Simulation summary

* AuBa2P (11-20) (R3m, No. 160), 9.1 Å film: SevenNet-0 (machine-learned potential) surface energy 0.39 J m⁻²
* Co4MnNi8 (100) (C2/m, No. 12), 7.8 Å film: PET-OMat-S (machine-learned potential) surface energy 2.59 J m⁻²
* Au2GaSn2 (010) (Cmc21, No. 36), 19.4 Å film: PET-OMat-S (machine-learned potential) surface energy 0.43 J m⁻²
* Cu3Ga6La2 (10-10) (P-62m, No. 189), 13.1 Å film: DFT (PBEsol) (remark: doubtful: the cells may differ in a second way, such as a distortion that only some of them made, so their differences needn't come from the stated change) surface energy 1.20 J m⁻²
* AgAsCaO4 (100) (I-4, No. 82), 11.1 Å film: DFT (PBEsol) surface energy 0.44 J m⁻²
* BeNaSb (11-20) (P63/mmc, No. 194), 8.3 Å film: r2SCAN+D4 (remark: doubtful: it includes the strain energy of another functional's geometry) surface energy 0.80 J m⁻²
* InNi8Sn2 (001) (Immm, No. 71), 10.9 Å film: PET-OMat-S (machine-learned potential) surface energy 1.75 J m⁻²
* Mg3MoN3 (Cmcm), (001) surface, 4.4 Å film: r2SCAN meta-GGA surface energy 0.99 J m⁻²
* Fe2MoPt3 (110) (P4/mmm, No. 123), 3.8 Å film: PET-OMat-S (machine-learned potential) surface energy 2.19 J m⁻²
* L12 Ni3Pt (111), 8.3 Å film: DFT (PBEsol) surface energy 2.10 J m⁻²
* Al2GeSe (110) (I-42d, No. 122), 4.1 Å film: r2SCAN+rVV10 (remark: doubtful: it includes the strain energy of another functional's geometry) surface energy 0.69 J m⁻²
* C4MoNb2W (11-20) (P3m1, No. 156), 5.9 Å film: HISS (remark: doubtful: it includes the strain energy of another functional's geometry) surface energy 3.27 J m⁻²
* HfO8SiTi2 (010) (Cmm2, No. 35), 9.7 Å film: DFT-LDA (remark: doubtful: it includes the strain energy of another functional's geometry) surface energy 1.20 J m⁻²
* Bi2FInO4 (010) (C2/m, No. 12), 6.8 Å film: HSE06 hybrid DFT surface energy 0.63 J m⁻²
* Ag2Pt (10-11) (P-3m1, No. 164), 11.4 Å film: r2SCAN+SOC (remark: doubtful: it includes the strain energy of another functional's geometry) surface energy 1.45 J m⁻²
* V3Mo (Cmcm), (010) surface, 12.6 Å film: r2SCAN+SOC surface energy 2.77 J m⁻²
* Ge2NbSi4W2 (110) (I4mm, No. 107), 9.2 Å film: optB86b-vdW (remark: doubtful: it includes the strain energy of another functional's geometry) surface energy 2.30 J m⁻²
* Ge3Si3Ta2W (001) (C2, No. 5), 6.6 Å film: r2SCAN+D3(BJ) surface energy 2.43 J m⁻²
* Au2IrMg3 (110) (P4/mmm, No. 123), 8.8 Å film: r2SCAN meta-GGA surface energy 1.29 J m⁻²
* AuBa2La (110) (P4mm, No. 99), 13.8 Å film: PET-MAD-S 1.6 (machine-learned potential) surface energy 0.42 J m⁻²
* InNOZn (010) (Pmc21, No. 26), 5.8 Å film: DFT (PBEsol) (remark: doubtful: the cells may differ in a second way, such as a distortion that only some of them made, so their differences needn't come from the stated change) surface energy 0.55 J m⁻²
* Ga4Ir2Sr3 (010) (C2/m, No. 12), 8.9 Å film: HSE06 hybrid DFT (remark: doubtful: it includes the strain energy of another functional's geometry) surface energy 0.89 J m⁻²
* MoTa3W2 (100) (P2/m, No. 10), 8.4 Å film: r2SCAN+SOC (remark: doubtful: it includes the strain energy of another functional's geometry) surface energy 3.45 J m⁻²
* hexagonal ZrO (P-62m), (10-11) surface, 10.4 Å film: MACE-MPA-0 (machine-learned potential) surface energy 0.90 J m⁻²
* pyrite-type PbO2 (Pa-3), (001) surface, 8.1 Å film: r2SCAN+rVV10 surface energy 1.36 J m⁻²
* CuNi4Se8 (001) (F-43m, No. 216), 4.9 Å film: vdW-DF3-opt2 (remark: doubtful: it includes the strain energy of another functional's geometry) surface energy 0.45 J m⁻²
* BiGePd (100) (C2/m, No. 12), 8.8 Å film: optPBE-vdW (remark: doubtful: it includes the strain energy of another functional's geometry) surface energy 0.56 J m⁻²
* GeO2 (110) (C2/m, No. 12), 11.3 Å film: DFT-LDA (remark: doubtful: it includes the strain energy of another functional's geometry) surface energy 2.10 J m⁻²
* Ca3CuN2O (110) (P4/mmm, No. 123), 7.4 Å film: BEEF-vdW (remark: doubtful: it includes the strain energy of another functional's geometry) surface energy 0.66 J m⁻²
* In4GaTe4Se (Imm2), (100) surface, 4.3 Å film: DFT (PBEsol) surface energy 0.32 J m⁻²
* Fr2Ni3S4 (110) (Fmmm, No. 69), 10.1 Å film: r2SCAN+rVV10 (remark: doubtful: it includes the strain energy of another functional's geometry) surface energy 0.85 J m⁻²
* As2CaY2 (101) (P4/mbm, No. 127), 10.5 Å film: PET-OMAD-S (machine-learned potential) surface energy 1.20 J m⁻²